Calculated properties

Within ωB97X-D3(BJ), gaseous GeH3(OSiMe3)⁻ (doublet, anion of: (trimethylsiloxy)germane) (remark: the ion is at best metastable) is found to have a highest Hirshfeld spin population of any monatomic H ligand on the central Ge atom of 0.17 and a Hirshfeld spin population on the trimethylsiloxo ligand of 0.24. gaseous GeH3(OH)⁻ (doublet, anion of: hydroxygermane) was studied in ωB97X-D3(BJ) (remark: the ion is at best metastable), where its highest Hirshfeld spin population of any monatomic H ligand on the central Ge atom equals 0.16 and its Hirshfeld fragment spin population ρ_spin of the hydroxo ligand equals 0.23. Within ωB97X-D3(BJ), gaseous GeH3(SiH3)⁻ (doublet, anion of: (silyl)germane) (remark: the ion is at best metastable) is found to have a highest Hirshfeld spin population of any monatomic H ligand on the central Ge atom of 0.12 and a Hirshfeld ρ_spin(SiH₃) of 0.55.